First-principles data

Formula; Theory; Maximum longitudinal piezoelectric coefficient e_33* [C/m2]; Longitudinal d_max [pC/N]; max. piezo charge constant d (shear mode) [pC/N]; abs(d_h) [pC/N]; Highest longitudinal piezoelectric coefficient g [mV m/N]; Largest electromechanical coupling k_t² [%]
stillwellite-type barium borophosphate; r²SCAN; 0.10; 1.4; 5.2; 0.0; 19.5; 0.1